Calculated properties

formula	space group	theory	result
tetragonal Fe8Zn	I4/mmm	r²SCAN	elastic constant C11 199 GPa; elastic constant C12 161 GPa; elastic constant C13 142 GPa; elastic constant C33 188 GPa; elastic constant C44 102 GPa; elastic constant C66 93.4 GPa
orthorhombic Pd3P	Pnma	r²SCAN	elastic constant C44 26.4 GPa; elastic constant C55 49.7 GPa; elastic constant C66 56.9 GPa
orthorhombic Ti3Ir5	Cmmm	r²SCAN	elastic constant C11 400 GPa; elastic constant C12 214 GPa; elastic constant C13 222 GPa; elastic constant C22 417 GPa; elastic constant C23 191 GPa; elastic constant C33 417 GPa
tetragonal Ca4Mg3Cu	P4/mmm	r²SCAN	elastic constant C11 47.1 GPa; elastic constant C12 15.2 GPa; elastic constant C13 26.0 GPa; elastic constant C33 31.9 GPa; elastic constant C44 25.1 GPa; elastic constant C66 11.7 GPa